DFT results

## 4H-silicon carbide, hydrogen interstitial defect paired with a vanadium-for-silicon substitution, 4H polytype, charge +2, on the Si site with 4 C at 1.88 to 1.89 Å, atom: C with 1 H at 1.09 Å and 3 Si at 1.87 Å, 1.1 Å from the defect
PBEsol ΔSCF on r2SCAN geometries results
remark: such values missed their lab check; it made C-H's shift too negative
C 1s core-level shift relative to the same site in the perfect crystal: 0.88 eV
C 1s core-level shift with respect to the site-averaged pristine bulk value: 0.91 eV

## pristine Cu2O (111) facet, C atom (in C6H16NSi; bonded to H, N and 2 C; one of 2 alike) of reacted SiH3(NiPr2) (split into C6H16NSi (on Cu and O) and H (on Cu)), surface coverage 0.81 nm⁻²
r2SCAN ΔSCF on r2SCAN+rVV10 geometries results
remark: not checked against measurements; another termination may be more stable; the surface is metastable, as it has a lower form; includes a rearrangement of the slab; other products may be lower; less sure, as electrons probably drifted into a level that the hole pulls down
core-level C 1s binding-energy shift (relative to C bonded to H, N and 2 C in gaseous SiH3(NiPr2)): 0.09 eV
final-state (screening) part of the C 1s shift (relative to C bonded to H, N and 2 C in gaseous SiH3(NiPr2)): -1.43 eV

## Si(100)-(2×1):H with H–Si–Si–H dimers, C atom (in C5HCuF6O2; bonded to H and 2 C) of the adsorbed product of the step Si-H* + Cu(hfac)2 → Si-Cu(hfac)* + Hhfac, surface coverage 0.85 nm⁻²
r2SCAN ΔSCF on r2SCAN+rVV10 geometries results
remark: not checked against measurements; the product may have lower forms
C 1s binding energy shift relative to C bonded to 4 H in gas-phase CH4: -1.62 eV
initial-state part of BE(C 1s) − BE(1s of C bonded to 4 H in CH4 gas): 1.07 eV
C 1s BE shift due to final-state effects, referenced to C with 4 bonded H neighbors in CH4 vapor: -2.69 eV

## SiO2(101) (α-cristobalite, single SiOH: 4.9 nm⁻²), C atom (in a molecule with no bond to the surface; bonded to 3 H and C; one of 2 alike) of intact adsorbed Hf(MeCp)2Me(OMe), surface coverage 0.61 nm⁻²
HSE06 ΔSCF on r2SCAN+rVV10 geometries results
remark: not checked against measurements
core-level C 1s binding-energy shift (relative to C bonded to 3 H and C in gaseous Hf(MeCp)2Me(OMe)): -0.27 eV

## (-111) face of monoclinic-phase HfO2 hydroxylated to 2.3 terminal and 2.3 bridging OH nm⁻² with 2.3 coadsorbed H2O nm⁻², C atom (bonded to 2 C and N) of intact adsorbed aniline, surface coverage 0.76 nm⁻²
r2SCAN ΔSCF on r2SCAN+rVV10 geometries results
remark: not checked against measurements
C 1s binding energy minus that of C attached to N and 2 C in gas-phase C₆H₅NH₂: -0.31 eV
initial-state part of the C 1s shift (relative to C bonded to N and 2 C in gaseous aniline): 0.83 eV
final-state (screening) part of the C 1s shift (relative to C bonded to N and 2 C in gaseous aniline): -1.14 eV

## hydroxylated α-Al2O3(0001), with 15.3 bridging OH per nm², C atom (in C12H29N3Ta; bonded to 2 H, N and C; one of 4 alike) of the adsorbed product of the step O-H* + Ta(NtBu)(NEt2)3 → O-Ta(NtBu)(NEt2)2* + HNEt2, coverage 0.73 per nm²
r2SCAN ΔSCF on r2SCAN+rVV10 geometries results
remark: not checked against measurements; the product may have lower forms
core-level C 1s binding-energy shift (relative to C bonded to 2 H, N and C in gaseous Ta(NtBu)(NEt2)3, a mean over 6 such atoms): -1.57 eV
initial-state part of the C 1s shift (relative to C bonded to 2 H, N and C in gaseous Ta(NtBu)(NEt2)3, a mean over 6 such atoms): -0.82 eV
final-state (screening) part of the C 1s shift (relative to C bonded to 2 H, N and C in gaseous Ta(NtBu)(NEt2)3, a mean over 6 such atoms): -0.75 eV

## clean Ru(0001) surface, C atom (bonded to O and Co, and to 2 Ru of the surface) of intact adsorbed Co(CO)3(NO), surface coverage 0.99 nm⁻²
r2SCAN ΔSCF on r2SCAN+rVV10 geometries results
remark: not checked against measurements; partly dissociated, with a bond stretched by over 18%
C 1s BE shift (adsorbate-free surface WF added, ref. C bound to O and Co in Co(CO)3(NO) gas): -3.42 eV
initial-state part of the C 1s shift (relative to C bonded to O and Co in gaseous Co(CO)3(NO), after adding the adsorbate-free surface's work function): 0.06 eV
final-state (screening) part of the C 1s shift (relative to C bonded to O and Co in gaseous Co(CO)3(NO), after adding the adsorbate-free surface's work function): -3.48 eV

## pristine p(2×2)-reconstructed Ge(100) with buckled dimers, C atom (in C2H5; bonded to 2 H and C, and to Ge of the surface) of reacted GaEt3 (split into C4H10Ga (on Ge) and C2H5 (on Ge)), surface coverage 0.78 nm⁻²
PBEsol ΔSCF on r2SCAN+rVV10 geometries results
remark: not checked against measurements; other products may be lower
ΔBE(C 1s) relative to C bonded to 2 H, C and Ga in gaseous GaEt3: -0.83 eV

## β-Si3N4(0001) surface with 6.0 NH2 and 6.0 NH groups per nm², C atom (in a molecule with no bond to the surface; bonded to 3 H and C; one of 4 alike) of intact adsorbed Si(OEt)4, surface coverage 0.67 nm⁻²
PBEsol ΔSCF on r2SCAN+rVV10 geometries results
remark: not checked against measurements
C 1s binding energy shift vs. C bonded to 3 H and C in gas-phase TEOS: -0.72 eV

## H-terminated diamond(111) surface, one H atom per outermost C atom, C atom (in C2H5Zn; bonded to 3 H and C) of the adsorbed product of the step C-H* + ZnEt2 → C-ZnEt* + C2H6, surface coverage 1.14 nm⁻²
PBEsol ΔSCF on r2SCAN+rVV10 geometries results
remark: not checked against measurements; the product may have lower forms
core-level C 1s binding-energy shift relative to C bonded to 3 H and C in gaseous ZnEt2: -1.36 eV

## bare monoclinic ZrO2(-111), C atom (bonded to H and 2 C; one of 3 alike) of intact adsorbed pyridine, coverage 0.75 per nm²
HSE06 ΔSCF on r2SCAN+rVV10 geometries results
remark: not checked against measurements
ΔBE(C 1s) relative to C bonded to H and 2 C in gas-phase pyridine, 3-atom average: 0.04 eV

## bare TiN(100), C atom (bonded to 3 H and C; one of 2 alike) of intact adsorbed acetylacetone (enol), coverage 0.86 per nm²
r2SCAN ΔSCF on r2SCAN+rVV10 geometries results
remark: not checked against measurements; the hole is probably overscreened in this small cell
core-level C 1s binding-energy shift (relative to C bonded to 3 H and C in gaseous Hacac, a mean over 2 such atoms, after adding the adsorbate-free surface's work function): -3.00 eV
final-state (screening) part of the C 1s shift (relative to C bonded to 3 H and C in gaseous Hacac, a mean over 2 such atoms, after adding the adsorbate-free surface's work function): -2.00 eV

## adsorbate-free In2O3(111) in the bixbyite structure, C atom (bonded to N and 2 C) of intact adsorbed aniline, surface coverage 0.56 nm⁻²
HSE06 ΔSCF on r2SCAN+rVV10 geometries results
remark: not checked against measurements
C 1s binding energy minus that of C attached to N and 2 C in gas-phase C₆H₅NH₂: 0.47 eV

## Mo(110)-(2×1)-O (θ = 1/2, 3-fold hollow sites), C atom (in C12H10Co2O6; bonded to O, C and 2 Co) of reacted dicobalt hexacarbonyl tert-butylacetylene (rearranged), surface coverage 0.55 nm⁻²
PBEsol ΔSCF on r2SCAN+rVV10 geometries results
remark: not checked against measurements; other products may be lower
core-level C 1s binding-energy shift (relative to C bonded to O and Co in gaseous CCTBA, a mean over 6 such atoms, after adding the adsorbate-free surface's work function): -2.61 eV

## pristine AlN (10-10) facet, C atom (bonded to H and 2 C, and to Al of the surface; one of 2 alike) of adsorbed RuCp2 (with a ligand detached from its metal), surface coverage 1.08 nm⁻²
r2SCAN ΔSCF on r2SCAN+rVV10 geometries results
remark: not checked against measurements; partly dissociated, with a bond stretched by over 18%
core-level C 1s binding-energy shift (relative to C bonded to H, 2 C and Ru in gaseous RuCp2): -0.62 eV
initial-state part of the C 1s shift (relative to C bonded to H, 2 C and Ru in gaseous RuCp2): 0.54 eV
final-state (screening) part of the C 1s shift (relative to C bonded to H, 2 C and Ru in gaseous RuCp2): -1.16 eV

## 4H-SiC with SiO2 films on its polar faces (model 4), C atom (bonded to 1 H at 1.09 Å and 3 C at 1.63 to 1.65 Å; bonded to the added H; 0.9 Å into the 4H-SiC from the interface at the Si face (0001) of 4H-SiC) at a regular C-C bond with added 2 H (charge +2; 0.1 Å into the 4H-SiC from the interface at the Si face (0001) of 4H-SiC) in a stack
r2SCAN ΔSCF on HSE06 geometries results
remark: atoms' shifts narrowly missed their lab check; one small model of the interface; a bond of the stack has broken; the named bond stays whole, and another breaks
shift in the carbon 1s core-electron binding energy from its mean inside the pristine 4H-SiC: 3.71 eV